{"compound": "bixbyite In2O3", "space_group": "Ia-3", "system": "Br on O's site, charge +2, spin 1/2, about C1 symmetry, nucleus: In with 6 O at 2.08 to 2.30 Å, 2.3 Å from the atom with the most spin", "method": "r2SCAN on HSE06 geometries", "quadrupolar coupling constant CQ of ¹¹⁵In [MHz]": 146, "integrated spin magnetization in the atom's Voronoi volume [electrons]": 0.000}